formula & case & functional & remark & result \\
\hline
one boron atom introduced into the amorphous WSi$_{2}$ structure & one supercell, rate-limiting saddle of the lowest-barrier percolating path, Si at 1.96 Å and W at 2.08, 2.13 and 2.18 Å nearby, without ZPE & RPBE on rescaled r²SCAN geometries & not checked against measurements; for H in metallic glasses such barriers are mostly above the measured ones; a learned potential made the glass & activation energy for B permeation per atom, with respect to α-rhombohedral B 1.94 eV \\
one sulfur atom introduced into the amorphous MoN structure & one cell, rate-limiting saddle of the minimum-barrier percolation path, N at 1.64 Å, Mo at 2.30, 2.42, 2.44, 2.71 and 2.72 Å, without ZPE correction & PBEsol on rescaled r²SCAN geometries & not checked against measurements; an unconverged hop may be higher; for H in metallic glasses such barriers are mostly above the measured ones; a learned potential made the glass & E$_{a}$ per atom for permeation from triplet S$_{2}$(g) 2.24 eV \\
one chlorine atom introduced into the amorphous Ru$_{70}$Ta$_{30}$ structure & in one cell, at the highest saddle of the easiest endless path, with nearby atoms Ru 2.27, Ru 2.28, Ru 2.31, Ta 2.46, Ru 2.60, Ru 2.69, Ta 2.93 Å away, without zero-point energy & RPBE on rescaled r²SCAN geometries & not checked against measurements; an unconverged hop may be higher; for H in metallic glasses such barriers are mostly above the measured ones; a learned potential made the glass & per-atom permeation barrier relative to gaseous Cl$_{2}$ 3.14 eV; activation energy for diffusion 1.87 eV \\
an extra Br atom in amorphous Ta2N & in one cell, at the highest saddle of the easiest endless path, with nearby atoms Ta 2.42, Ta 2.43, Ta 2.56, N 2.66, Ta 2.67, N 2.72, N 2.73, Ta 2.76, Ta 2.95 Å away, without zero-point energy & r2SCAN & not checked against measurements; an unconverged hop may be higher; for H in metallic glasses such barriers are mostly above the measured ones; a learned potential made the glass & per-atom permeation barrier relative to gaseous Br$_{2}$ 5.02 eV \\
an extra C atom in amorphous Ti35Si22N43 & mean over cells, without zero-point energy & RPBE on rescaled r²SCAN geometries & not checked against measurements; a cell of the glass isn't fully settled; the settled glass's own saddles weren't calculated, which makes the barrier unsure; for H in metallic glasses such barriers are mostly above the measured ones; a learned potential made the glass & E$_{P}$ per atom, from diamond 2.26 eV \\
one oxygen atom introduced into the amorphous NbN structure & not ZPE-corrected, mean across cells & RPBE on rescaled r²SCAN geometries & not checked against measurements; a cell of the glass isn't fully settled; the settled glass's own saddles weren't calculated, which makes the barrier unsure; for H in metallic glasses such barriers are mostly above the measured ones; a learned potential made the glass & E$_{a}$ per atom for permeation from triplet O$_{2}$(g) -0.83 eV \\
one oxygen atom introduced into the amorphous Mo$_{36}$Si$_{18}$N$_{46}$ structure & in one cell, highest saddle point of the easiest endless diffusion path, with Mo neighbours at 1.91, 1.98, 2.03 and 2.04 Å, ZPE neglected & PBEsol on rescaled r²SCAN geometries & not checked against measurements; the glass itself settled at a saddle, which makes this unsure; for H in metallic glasses such barriers are mostly above the measured ones; a learned potential made the glass & E$_{a}$ per atom for permeation from triplet O$_{2}$(g) -0.19 eV \\
an extra O atom in amorphous Ta39Al14N47 & in one cell, at the highest saddle of the easiest endless path, with nearby atoms Ta 2.01, Ta 2.03, Ta 2.11, Ta 2.45 Å away, without zero-point energy & RPBE on rescaled r²SCAN geometries & not checked against measurements; a lower path may have been missed; for H in metallic glasses such barriers are mostly above the measured ones; a learned potential made the glass & E$_{a}$ per atom for permeation from triplet O$_{2}$(g) -1.02 eV \\
an extra F atom in amorphous Ta4N & mean over cells, without zero-point energy & PBEsol on rescaled r²SCAN geometries & not checked against measurements; for H in metallic glasses such barriers are mostly above the measured ones; a learned potential made the glass & per-atom permeation barrier relative to gaseous F$_{2}$ -0.93 eV \\
one carbon atom introduced into the amorphous TaC structure & one supercell, rate-limiting saddle of the lowest-barrier percolating path, C at 1.39 Å and Ta at 2.02, 2.05 and 2.31 Å nearby, without ZPE & RPBE on rescaled r²SCAN geometries & not checked against measurements; exchange with the host's own atoms wasn't searched, and may be easier; for H in metallic glasses such barriers are mostly above the measured ones; a learned potential made the glass & E$_{P}$ per atom, from diamond 2.64 eV; activation energy for diffusion 2.67 eV \\
one nitrogen atom introduced into the amorphous Ru$_{72}$B$_{28}$ structure & in one cell, at the highest saddle of the easiest endless path, with nearby atoms Ru 1.88, Ru 1.90, Ru 1.93, Ru 1.97, Ru 2.32 Å away, without zero-point energy & r2SCAN & not checked against measurements; for H in metallic glasses such barriers are mostly above the measured ones; a learned potential made the glass & per-atom permeation barrier relative to gaseous N$_{2}$ 2.06 eV; activation energy for diffusion 1.70 eV \\
one hydrogen atom introduced into the amorphous W$_{4}$N structure & one structural model, bottleneck (highest saddle) of the easiest percolating pathway, distances to W: 1.76, 1.77, 1.79 Å, zero-point energy neglected & r2SCAN & not checked against measurements; for H in metallic glasses such barriers are mostly above the measured ones; a learned potential made the glass & per-atom permeation barrier relative to gaseous H$_{2}$ 0.82 eV; activation energy for diffusion 1.07 eV \\
an extra S atom in amorphous WSi2 & in one cell, at the highest saddle of the easiest endless path, with nearby atoms Si 2.17, W 2.36, W 2.37, Si 2.45, W 2.78 Å away, without zero-point energy & r2SCAN & not checked against measurements; for H in metallic glasses such barriers are mostly above the measured ones; a learned potential made the glass & E$_{a}$ per atom for permeation from triplet S$_{2}$(g) 2.78 eV \\
one chlorine atom introduced into the amorphous TiSi structure & in one cell, at the highest saddle of the easiest endless path, with nearby atoms Ti 2.22, Ti 2.43, Si 2.53, Ti 2.75 Å away, without zero-point energy & PBEsol on rescaled r²SCAN geometries & not checked against measurements; a saddle's energy may be too low, if the glass itself settled; an unconverged hop may be higher; for H in metallic glasses such barriers are mostly above the measured ones; a learned potential made the glass & per-atom permeation barrier relative to gaseous Cl$_{2}$ 1.77 eV \\
one boron atom introduced into the amorphous Ta$_{36}$Si$_{14}$N$_{50}$ structure & in one cell, at the highest saddle of the easiest endless path, with nearby atoms N 1.54, N 1.57, Si 2.08, Ta 2.34, Ta 2.34, Ta 2.79 Å away, without zero-point energy & PBEsol on rescaled r²SCAN geometries & not checked against measurements; the glass itself settled at a saddle, which makes this unsure; for H in metallic glasses such barriers are mostly above the measured ones; a learned potential made the glass & activation energy for B permeation per atom, with respect to α-rhombohedral B 2.36 eV \\
one bromine atom introduced into the amorphous Ta$_{36}$Si$_{14}$N$_{50}$ structure & not ZPE-corrected, mean across cells & r2SCAN & not checked against measurements; one hop may have a higher saddle; an unconverged hop may be higher; leaves out a cell with no converged saddle; for H in metallic glasses such barriers are mostly above the measured ones; a learned potential made the glass & per-atom permeation barrier relative to gaseous Br$_{2}$ 4.24 eV \\
one helium atom introduced into the amorphous Ta$_{36}$Si$_{14}$N$_{50}$ structure & in one cell, at the highest saddle of the easiest endless path, with nearby atoms Ta 1.84, Si 2.06, N 2.17 Å away, without zero-point energy & r2SCAN & not checked against measurements; for H in metallic glasses such barriers are mostly above the measured ones; a learned potential made the glass & solution energy plus diffusion barrier per atom, from He gas 3.68 eV; activation energy for diffusion 3.01 eV \\
one chlorine atom introduced into the amorphous Ru$_{80}$P$_{20}$ structure & in one cell, at the highest saddle of the easiest endless path, with nearby atoms Ru 2.18, Ru 2.22, Ru 2.23, Ru 2.28, Ru 2.54, Ru 2.71 Å away, without zero-point energy & RPBE on rescaled r²SCAN geometries & not checked against measurements; for H in metallic glasses such barriers are mostly above the measured ones; a learned potential made the glass & per-atom permeation barrier relative to gaseous Cl$_{2}$ 4.67 eV; activation energy for diffusion 2.30 eV \\
one oxygen atom introduced into the amorphous Ti$_{38}$B$_{25}$N$_{37}$ structure & in one cell, at the highest saddle of the easiest endless path, with nearby atoms B 1.49, B 1.69, B 1.73, Ti 2.04, Ti 2.61 Å away, without zero-point energy & PBEsol on rescaled r²SCAN geometries & not checked against measurements; for H in metallic glasses such barriers are mostly above the measured ones; a learned potential made the glass & E$_{a}$ per atom for permeation from triplet O$_{2}$(g) -1.05 eV \\
an extra O atom in amorphous W50Si20N30 & in one cell, at the highest saddle of the easiest endless path, with nearby atoms W 1.90, W 2.00, W 2.08 Å away, without zero-point energy & RPBE on rescaled r²SCAN geometries & not checked against measurements; an unconverged hop may be higher; for H in metallic glasses such barriers are mostly above the measured ones; a learned potential made the glass & E$_{a}$ per atom for permeation from triplet O$_{2}$(g) -0.56 eV; activation energy for diffusion 2.33 eV \\
an extra F atom in amorphous Ta50N32O18 & in one cell, at the highest saddle of the easiest endless path, with nearby atoms Ta 2.00, Ta 2.12, Ta 2.19 Å away, without zero-point energy & r2SCAN & not checked against measurements; a cell of the glass isn't fully settled; the settled glass's own saddles weren't calculated, which makes the barrier unsure; for H in metallic glasses such barriers are mostly above the measured ones; a learned potential made the glass & per-atom permeation barrier relative to gaseous F$_{2}$ -1.74 eV; activation energy for diffusion 3.13 eV \\
an extra He atom in amorphous Ta2N & in one cell, at the highest saddle of the easiest endless path, with nearby atoms Ta 1.90, Ta 2.00, Ta 2.30 Å away, without zero-point energy & r2SCAN & not checked against measurements; for H in metallic glasses such barriers are mostly above the measured ones; a learned potential made the glass & solution energy plus diffusion barrier per atom, from He gas 3.86 eV; activation energy for diffusion 2.61 eV \\
one nitrogen atom introduced into the amorphous W$_{4}$N structure & not ZPE-corrected, mean across cells & RPBE on rescaled r²SCAN geometries & not checked against measurements; the glass itself settled at a saddle, which makes this unsure; exchange with the host's own atoms wasn't searched, and may be easier; for H in metallic glasses such barriers are mostly above the measured ones; a learned potential made the glass & per-atom permeation barrier relative to gaseous N$_{2}$ 1.13 eV \\
one nitrogen atom introduced into the amorphous Ta$_{50}$N$_{32}$O$_{18}$ structure & in one cell, highest saddle point of the easiest endless diffusion path, with Ta neighbours at 1.98, 2.03, 2.08 and 2.13 Å, ZPE neglected & RPBE on rescaled r²SCAN geometries & not checked against measurements; an unconverged hop may be higher; exchange with the host's own atoms wasn't searched, and may be easier; for H in metallic glasses such barriers are mostly above the measured ones; a learned potential made the glass & per-atom permeation barrier relative to gaseous N$_{2}$ 0.53 eV \\